Simulation summary

formula, system, theory, remark, a_iso(¹¹⁵In) [MHz], smallest-magnitude principal value of the ¹¹⁵In hyperfine tensor [MHz], ¹¹⁵In hyperfine coupling tensor principal component (intermediate in magnitude) [MHz], strongest principal hyperfine coupling to the indium-115 nucleus [MHz]
amorphous In-Ga-Zn-O (In:Ga:Zn = 2:1:2), "In atom (neighbours O at 2.13, 2.19, 2.22, 2.22, 2.39 and 2.53 Å; nearest metal Zn at 2.92 Å; 4.74 Å from the defect) at interstitial H (charge 0; as H on metal; nearest metals Zn at 1.7 Å, Ga at 2.0 Å, In at 2.9 Å, In at 3.0 Å and Ga at 3.2 Å)", DFT (r2SCAN), a learned potential made the glass; the structure isn't a minimum in HSE06; this method's Ga and In couplings were 30 to 70% too small in two measured radicals; the isotropic part lacks core polarization; this form is never the stable one in HSE06, -38.1, -34.2, -40.0, -40.2
InGaZnO4 in a low-density amorphous state at 5.24 g/cm³, "In atom (neighbours O at 2.09, 2.11, 2.16 and 2.34 Å; nearest metal Ga at 3.05 Å; 3.05 Å from the defect) with the most spin in its sphere at an O vacancy holding one H (charge 0; as H on metal; the missing O was bonded to 1 In, 1 Ga and 1 Zn; nearest metals Ga at 1.7 Å, Zn at 1.9 Å, Zn at 2.9 Å, In at 3.1 Å and In at 3.6 Å)", DFT (r2SCAN), not checked against measurements; a learned potential made the glass; it may ionize in a larger cell; this method's Ga and In couplings were 30 to 70% too small in two measured radicals; the isotropic part lacks core polarization, 4341, 4281, 4284, 4456
amorphous In-Ga-Zn-O (In:Ga:Zn = 5:1:3), "In atom (neighbours O at 2.11, 2.14, 2.15, 2.21 and 2.48 Å; nearest metal Zn at 3.04 Å; 2.09 Å from the defect) at an O vacancy (charge +1; the missing O was bonded to 3 In and 1 Zn; nearest metals Zn at 1.8 Å, In at 2.1 Å, In at 2.2 Å, In at 2.8 Å and Zn at 3.0 Å)", HSE06 on r2SCAN geometries, not checked against measurements; a learned potential made the glass; it may ionize in a larger cell; this method's Ga and In couplings were 30 to 70% too small in two measured radicals; the isotropic part lacks core polarization; this form is never the stable one in HSE06, 1718, 1678, 1680, 1796
amorphous In-Ga-Zn-O (In:Ga:Zn = 1:1:2), "In atom (neighbours O at 2.08, 2.12, 2.12 and 2.18 Å; nearest metal Zn at 2.81 Å; 1.96 Å from the defect) with the most spin in its sphere at an O vacancy (charge +1; the missing O was bonded to 3 In and 1 Zn; nearest metals In at 2.0 Å, Zn at 2.0 Å, In at 2.4 Å, In at 2.8 Å and Zn at 3.7 Å)", DFT (r2SCAN), not checked against measurements; a learned potential made the glass; this method's Ga and In couplings were 30 to 70% too small in two measured radicals; the isotropic part lacks core polarization; this form is never the stable one in HSE06, 2292, 2231, 2238, 2407
amorphous In-Ga-Zn-O (In:Ga:Zn = 2:1:1), "In atom (neighbours O at 2.07, 2.15, 2.18, 2.19 and 2.27 Å; nearest metal In at 3.15 Å; 2.11 Å from the defect) at an O vacancy (charge +1; the missing O was bonded to 2 In and 1 Ga; nearest metals In at 2.0 Å, In at 2.1 Å, Ga at 2.8 Å, Zn at 3.7 Å and Ga at 3.8 Å)", LAK on r2SCAN geometries, not checked against measurements; a learned potential made the glass; the isotropic part lacks core polarization; this form is never the stable one in HSE06, 443, 418, 418, 493
amorphous In-Ga-Zn oxide (In:Ga:Zn = 4:2:3), "In atom (neighbours O at 2.14, 2.15, 2.18 and 2.21 Å; nearest metal In at 3.09 Å; 1.96 Å from the defect) with the most spin in its sphere at an O vacancy (charge +1; the missing O was bonded to 2 In and 1 Zn; nearest metals In at 2.0 Å, Zn at 2.1 Å, In at 2.2 Å, Ga at 3.5 Å and In at 3.5 Å)", LAK on r2SCAN geometries, not checked against measurements; a learned potential made the glass; it may ionize in a larger cell; the isotropic part lacks core polarization; this form is never the stable one in HSE06, 3249, 3187, 3194, 3366
amorphous In-Ga-Zn-O (In:Ga:Zn = 3:1:2), "In atom (neighbours O at 2.11, 2.11 and 2.14 Å; nearest metal In at 3.16 Å; 1.76 Å from the defect) with the most spin in its sphere at an O vacancy (charge +1; the missing O was bonded to 1 In, 1 Ga and 2 Zn; nearest metals In at 1.8 Å, Zn at 2.2 Å, Zn at 2.6 Å, Ga at 3.0 Å and Ga at 3.6 Å)", LAK on r2SCAN geometries, not checked against measurements; a learned potential made the glass; the isotropic part lacks core polarization; this form is never the stable one in HSE06, 4832, 4738, 4741, 5017